ωB97M-V//ωB97X-D3(BJ) run on gas-phase oxidative addition of NH3 to Rh(acac) giving RhH(acac)(NH2), acac: acetylacetonate (remark: this method missed its lab check on transition metals' reaction enthalpies; a ground state's spin is unsure) finished: enthalpy change of the reaction at 298 K = -58.4 kJ/mol, Gibbs free energy change for the reaction at 100 °C and 1 bar = 2.0 kJ/mol, Gibbs free energy change for the reaction at 200 °C and 1 bar = 18.5 kJ/mol, Gibbs free energy change for the reaction at 300 °C and 1 bar = 34.8 kJ/mol, Gibbs free energy change for the reaction at 400 °C and 1 bar = 50.9 kJ/mol
r2SCAN+rVV10//rev-vdW-DF2 run on acetylacetonate (acac) adlayer on Al/Ir-terminated IrAl(110), 1.79 nm² cell, acac: acetylacetonate (remark: not checked against measurements) finished: Ē_f per adsorbate (θ = 0.6 nm⁻², zero of energy: CH4(g), H2O(g), H2(g)) = 4.32 eV, Ē_f per adsorbate (θ = 1.1 nm⁻², zero of energy: CH4(g), H2O(g), H2(g)) = 4.26 eV, Ē_f per adsorbate (θ = 1.7 nm⁻², zero of energy: CH4(g), H2O(g), H2(g)) = 4.43 eV, Ē_f per adsorbate (θ = 2.2 nm⁻², zero of energy: CH4(g), H2O(g), H2(g)) = 4.53 eV, Ē_f per adsorbate (θ = 2.8 nm⁻², zero of energy: CH4(g), H2O(g), H2(g)) = 4.59 eV, Ē_f per adsorbate (θ = 3.4 nm⁻², zero of energy: CH4(g), H2O(g), H2(g)) = 4.96 eV
r2SCAN+rVV10 run on SiMe3Cl adsorbed on amorphous HfO2 with 6.7 F per nm², undissociated, 0.84 molecules/nm² (remark: one small patch, and a learned potential made the glass; the surface is metastable, as it has a lower form) finished: substrate deformation energy E_def,sub = 0.12 eV, deformation energy of the adsorbate = 0.05 eV, interaction energy (E_int) of the distorted fragments, adsorbate and surface = -1.14 eV, ΔEc,nl on adsorption (nonlocal dispersion term) = -0.43 eV
ωB97X-D3(BJ) run on gaseous SiHFBr, name: bromofluorosilyl radical finished: r(Si-H) = 1.488 Å, r(Si-F) = 1.601 Å, r(Si-Br) = 2.204 Å, angle Br-Si-F = 109 degrees, angle Br-Si-H = 109 degrees, angle F-Si-H = 107 degrees
G0W0 from r2SCAN + r2SCAN relaxation energies run on Dy2O3 (dysprosium sesquioxide) (Ia-3), P_O (remark: an unsure finite-size correction; the host's gap may be too narrow; not converged with the cell's size; not checked against measurements; 4f levels left out) finished: transition level (5+/+) above Ev = 2.53 eV
RPBE//r2SCAN+rVV10 run on I adsorbed on clean Al(110), coverage 13.3 nm⁻², removal of one surface atom as AlI(g), lateral cell area of 0.90 nm² (remark: not checked against measurements; a rebuilt layer, which a real surface needn't reach; an upper bound) finished: E_rem, lowest value among the sites found, any ligands sourced from the surface = -0.34 eV
HSE06-D3(BJ)//r2SCAN+rVV10 run on otherwise bare Si(001)-2×1 surface with a full top layer of As atoms, reaction 2 As (top layer) → As2(g) + a dimer vacancy (desorption of a group V dimer) at the two atoms of one dimer (bare As and bare As), 2.36 nm² slab cell (remark: not checked against measurements; for the first to leave a perfect terrace; its electronic state is in doubt; no saddle was found) finished: activation barrier = 6.96 eV
HSE run on Ta_W–H_ad complex in free-standing monolayer 2H-WS2 (remark: the same atoms are lower as another defect; a lower bound, as the guest's own compounds aren't counted; not checked against measurements) finished: W-rich neutral formation energy relative to bcc Ta for Ta and gas-phase H2 for H = -0.31 eV, S-rich neutral formation energy relative to bcc Ta for Ta and gas-phase H2 for H = -3.06 eV
HSE run on V_O in an Mo(110)/a-SiO2/Mo(110) stack with 1.8 extra O atoms per nm², site in the amorphous SiO2 film with 2 Si bonds, 5.6 Å from the electrode's outermost plane at interface 1, 8.9×10¹³ cm⁻² (remark: one site in one model; includes a wider rearrangement of the stack; not checked against measurements) finished: ΔEf at the gate-electrode Fermi level, O2 molecules as reference = 5.53 eV, E_scav(O), this site → interstitial in the electrode interior (negative = exothermic) = 4.92 eV, O transfer energy from this site to the nearer interface (negative = favourable) = 1.57 eV
DFT-LDA run on wurtzite GaN containing 33.3 at.% lutetium relative to total cations, (0001) film, +1% biaxial strain, one Ga32Lu16N48 SQS (remark: not checked against measurements) finished: c-axis longitudinal acoustic velocity with piezoelectric stiffening = 5.60 km/s
ωB97X-D3(BJ) run on gaseous MoO2(NH2), name: amidodioxomolybdenum finished: molybdenum–oxygen distance (centre to ligand) = 1.683 Å, r(Mo-N) = 1.933 Å, angle N-Mo-O = 119 degrees, angle between two Mo–O bonds = 116 degrees
transition-state theory on optB88-vdW//r2SCAN+rVV10 run on amorphous Si3N4, surface groups: 4.3 NH2/nm² + 4.3 NH/nm², reaction N-H* + HfCpCl3 → N-Hf(C5H5)Cl2* + HCl (HfCpCl3 = trichloro(cyclopentadienyl)hafnium) at a full inhibitor layer of acetylacetone (enol) (bound by Hacac + NH2* → C5H7O2* + NH3; 3.4 per nm²), A = 1.16 nm², P = 10 Pa (remark: not checked against measurements; from a constrained structure, not a true saddle; its edge-sharing tetrahedra may be unusually reactive; one patch of a glass that a learned potential made; the final products' energy is unknown; the slab has a lower form; with estimated vibrations) finished: log10 of net reaction events per site per second at 150 °C, disregarding competing reactions = -61.7, log10 of net reaction events per site per second at 250 °C, disregarding competing reactions = -50.6, log10 of net reaction events per site per second at 350 °C, disregarding competing reactions = -43.1
PBE0-D3(BJ)/SMD//B3LYP-D4 run on the aqueous cleavage of the Si-Cl bond of SiCl3-Cl by F⁻, 3 further explicit waters, etchant at 1 mol/L, associative path (remark: this method missed its lab check; rough, as its top isn't a saddle) finished: overall free-energy barrier ΔG‡ (25 °C, largest climb from the reactants or any earlier minimum) = 46.3 kJ/mol, per-bond log10 TST rate (rate in s⁻¹) for 1 M etchant at T = 25 °C = 4.7
optB88-vdW//r2SCAN+rVV10 run on Cu (111), bare, RuO4 adsorbed on a full inhibitor layer of hexanethiol (bound by HexSH → C6H13S* + ½ H2; 6.1 per nm²), lateral cell area: 1.48 nm² (remark: not checked against measurements; the adsorbed precursor has a lower state, perhaps behind a barrier) finished: molecular adsorption energy (negative if bound) = -0.78 eV
r2SCAN with HSE06 band edges run on wurtzite GaN (P63mc), interstitial Co, in the growth that favours it most, with chemical potentials relative to the elements of -0.12 eV for Co (remark: a lower state may be missing; an unsure finite-size correction; not checked against measurements) finished: defect formation energy at the valence band maximum (q = +3) = 1.75 eV
transition-state theory on rev-vdW-DF2//r2SCAN+rVV10 run on non-crystalline Al2O3 with 7.2 surface OH groups per square nanometer, reaction [C2H5O]* + Mo(CO)6 → [C2H5O]Mo(CO)5* + CO at a full inhibitor layer of ethanol (bound by EtOH + OH* → C2H5O* + H2O; 5.4 per nm²), less one molecule per cell,, A = 1.11 nm², P = 10 Pa (remark: not checked against measurements; one patch of a glass that a learned potential made; the slab has a lower form; with estimated vibrations) finished: activation energy of the reaction from the adsorbed state, from the local Arrhenius slope at 250 °C = 1.94 eV, decadic logarithm of the rate coefficient in s⁻¹ for reaction out of the adsorbed state at 250 °C = -5.6, log10 of the back-reaction rate constant in s⁻¹ at 250 °C = 6.7, log10 of the reactive sticking coefficient at 250 °C = -17.7
rev-vdW-DF2 run on SiH2I* on Si-terminated NiSi2(111) (remark: this method missed its lab check) finished: energy of formation from SiH4(g), HI(g) and H2(g) = -1.57 eV
HSE06 on r2SCAN geometries run on amorphous InGaZnO4 with a low mass density of 4.75 g cm⁻³, In atom (bonded to 5 O at 2.10 to 2.21 Å), defect-free quenched configuration #4 (remark: such values missed their lab check, which had only other elements; a learned potential made the glass) finished: ¹¹⁵In nuclear quadrupole coupling constant (C_Q) = -186 MHz
PBE0-D3(BJ)//ωB97X-D3(BJ) run on the gas-phase dissociative ionization e⁻ + CHF2CHF2 → CHF2CHF + F⁺ + 2 e⁻, parent molecule: 1,1,2,2-tetrafluoroethane finished: thermochemical reaction threshold ΔE(0 K) = 22.36 eV
harmonic transition-state theory on RPBE//rev-vdW-DF2 run on SiHF3* ⟶ SiHF2* + F* at the Ni-terminated (100) facet of δ-phase Ni2Si (lattice constants b < a < c) (remark: it probably has a faster way to split) finished: log10 of the forward rate constant in s⁻¹ at 200 °C = 4.0, log10 of the forward rate constant in s⁻¹ at 300 °C = 5.5, log10 of the forward rate constant in s⁻¹ at 400 °C = 6.6, log10 kb (s⁻¹ per site, unit coverages) at 300 °C = 6.7, log10 of the reactive sticking probability at 300 °C = -7.3
r2SCAN+rVV10 run on α-cristobalite SiO2(101) with single silanols (one OH per surface Si) at 4.9 per nm², reaction O-SiMe2(NMe2)* + MeOH → O-SiMe2(OMe)* + HNMe2 (co-reactant's ligand exchange; following O-H* + SiMe2(NMe2)2 → O-SiMe2(NMe2)* + HNMe2; the grafted Si is bonded to one O of the surface), 1.63 nm² slab cell finished: Si–O distance for the bond formed in the reaction, in the product = 1.67 Å, H–O distance for the bond formed in the reaction, in the product = 0.98 Å
r²SCAN run on F interstitial in a stack of monoclinic HfO2(010) between two TiN(001) electrodes, in HfO2 (monoclinic), d = 9.2 Å from the outer electrode plane at interface 1, 9.4x10^13 cm^-2 (remark: one site in one model; the defect moves or rebonds away from this site; includes a wider rearrangement of the stack; only one void was searched; not checked against measurements) finished: ΔEf at the gate-electrode Fermi level, F2 molecules as reference = -3.33 eV
rev-vdW-DF2//r2SCAN+rVV10 run on C2H4 on Si(100)-(2×1) where every dimer carries one OH on one atom and one H on the other, the OH always on the same side of the row, undissociated, 0.85 molecules/nm² (remark: not checked against measurements; at best metastable, as a reacted form is lower in r2SCAN+rVV10) finished: Ead (negative values indicate attraction to the surface) = -0.29 eV
GGA-PBEsol run on δ-ZrH2 (Fm-3m), r2SCAN structure (remark: the lattice has imaginary phonons at 295 K in one or more functionals) finished: product of bulk resistivity and electron mean free path, ρ₀λ, for constant mean free path = 13.3 ×10⁻¹⁶ Ω m²